[HISS] NaLi₇O₄ in Imm2: computed E_gap = 5.52 eV
[r²SCAN] KAuSe₂ in P4/mbm, under biaxial strain of -3% in the (100) plane, other dimensions fixed: strain energy per atom = 13.09 meV/atom, average in-plane stress (σxx + σyy)/2 (tensile > 0) = -2.665 GPa
[r²SCAN] RhCd in P2₁3: mean atomic volume = 16.8 Å³ per atom
[GGA-PBEsol] OsAgO₄ in I4̄ (remark: doubtful): E_f = -0.62 eV per atom
[r2SCAN+D3(BJ)] HRhS2 in Pmn21, +2% biaxial strain in the (010) plane: mean atomic volume = 15.9 Å³ per atom
[GFN1-xTB (tight binding)] Ge5Si3 in R3m, +2.4% uniaxial strain along [11-20], other dimensions held: computed E_gap = 0.21 eV
[HSE06+BSE] InGa3O6 in R-3: RI at 589 nm (incl. excitons) = 2.071
[GGA-PBEsol] RuAu₅ in Cmmm: net magnetic moment μ = 0.02 μB per atom
[DFT-LDA] InAlTe₂ in C2/m: hole effective mass mh* harmonically averaged over directions = 0.747 mₑ
[HSE] B₃N₂P in I4̄m2, -2.4% uniaxial deformation along [110]: computed E_gap = 1.75 eV
[GGA-PBEsol] Ag₂In₂S₃Se in C2 (remark: without LO-TO splitting): ω_max(Γ) = 308 cm⁻¹
[DFT-LDA] InGa₂AlAs₄ in Pmm2, biaxial ε∥ = +2.4%, (100) plane: strain energy per atom = 12.06 meV/atom, average in-plane stress (σxx + σyy)/2 (tensile > 0) = 3.326 GPa
[SCAN] Mg₄AuIn in I422: D(E) averaged from about 0.2 eV below to about 0.2 eV above EF = 0.335 states/eV per atom
[r²SCAN] BaMn₂Bi₂ in I4/mmm: computed E_gap = 0.50 eV
[AFQMC] Li₂MgH₄ in I4/mmm: E_coh = 2.304 eV per atom
[HSE] Ba₄P₂IBr in P2/m: computed minimum vertical band gap = 1.964 eV
[r2SCAN+SOC] Ti₆Nb₂VZn₃ in Cmmm: D(E) averaged from about 0.4 eV below to about 0.4 eV above EF = 1.256 states/eV per atom
[PET-MAD-S 1.6 (machine-learned potential)] Nb2WMo in P4mm (remark: without LO-TO splitting): ω_max(Γ) = 218 cm⁻¹
[rev-vdW-DF2] Cd₄PbS₅ in I4/mmm: D(E) averaged from about 0.2 eV below to about 0.2 eV above EF = 0.080 states/eV per atom
[HSE] YLuNb₂O₈ in I4̄: mean atomic volume = 12.1 Å³ per atom
[r2SCAN+D3(BJ)] In₂Ga₂S₃Se in P3m1: me* = 0.19 mₑ
[HSE] Ru₃Cu₂Ag in P3m1: computed E_gap = 0.00 eV
[r²SCAN] Na₂LiInBr₂Cl₄ in P1, -1.6% uniaxial deformation along [100] (remark: without LO-TO splitting): ω_max(Γ) = 274 cm⁻¹
[TM] Sb4O2S2TeSe in Cm, -2% uniaxial strain along [010]: computed E_gap = 0.65 eV
[GGA-PBEsol] LaScRu in P4/nmm: bulk resistivity at room temperature = 50.6 μΩ cm
[HSE] Pb5SnS4Se2 in P-3m1, +2.4% biaxial strain in the (11-20) plane: computed E_gap = 0.54 eV
[GGA-PBEsol] SrIn₂O₄ (strontium indate) in Pnma, biaxial ε∥ = -1.6%, (001) plane (remark: without LO-TO splitting): ω_max(Γ) = 586 cm⁻¹
[PET-OMat-S (machine-learned potential)] CsRhS₂ in Immm: E_f = -0.69 eV per atom
[r²SCAN] W₂VSi₂Ge in Cmmm: E_f = 0.18 eV per atom
[PET-OMat-S (machine-learned potential)] NiCu4In in P6/mmm: mean atomic volume = 13.3 Å³ per atom
[GGA-PBEsol] Hf₂Ti₂N₄SO in Amm2: mean atomic volume = 16.7 Å³ per atom
[r²SCAN] Ti₂CSi in P6₃/mmc: E_f = -0.90 eV per atom